DFT results

formula, system, method, remark, result
N₂H₄* → NH₂NH* + H* on Mo(110) precovered with 3.6 PF₃/nm², 1.12 nm² cell, RPBE//rev-vdW-DF2, "the barrier may be too high, as the path starts above the reactants' lowest state", "intrinsic activation energy of the surface step, from the adsorbed reactant 0.91 eV; reverse barrier height, Eb,rev, from products at infinite separation on the surface 1.97 eV; ΔEa,app (covered − clean), with gas-phase reference states -0.22 eV"
"SiH₂Cl₂* → SiH₂Cl* + Cl*, Ni/Si-terminated NiSi(111), 0.6 iPr-dad nm⁻² precoverage", "1.54 nm² cell, iPr-dad: 1,4-diisopropyl-1,4-diazabutadiene", r2SCAN+rVV10//rev-vdW-DF2, "the same calculation in rev-vdW-DF2 missed its lab check on clean surfaces' barriers; the path may rise further; only an estimate, as no saddle converged", "intrinsic activation energy of the surface step, from the adsorbed reactant 0.10 eV; reverse barrier height, Eb,rev, from products at infinite separation on the surface 1.71 eV; TS energy vs. gas-phase reactant -0.37 eV"